Crystal	Case	Method	Remark	Result
aqueous cleavage of the Ga-O bond of Ga(OH)2(H2O)-OIn(OH)2(H2O) (a cluster model of an oxide of In, Ga, Zn or Sn, such as IGZO or ITO) by HF with H3O⁺	with 3 extra waters treated explicitly, 1 mol L⁻¹ preassembled etchant, metal first coordinates the incoming group	r2SCAN-D4/SMD//B3LYP-D4	this method missed its lab check; in ωB97M-V/SMD it lies below a neighboring minimum, so is no barrier from that side; includes the metal's uptake of water; the metal may hold too few waters; forms with a further bridge, which can be much lower, were left out	free energy of the third transition state (Ga-O bond breaking with hydrogen transfer) with respect to the isolated reactants at 25 °C -75.3 kJ mol⁻¹
Si-O bond breaking by HF(aq) in SiO2 modeled as a Si(OH)3-OSiH3 cluster	1 further explicit water, etchant at 1 mol/L, associative path	ωB97M-V/SMD//B3LYP-D4	this method missed its lab check; in ωB97M-V/SMD it lies below a neighboring minimum, so is no barrier from that side	ΔG(TS3, Si–O cleavage) vs. separated reactants at 25 °C 32.9 kJ mol⁻¹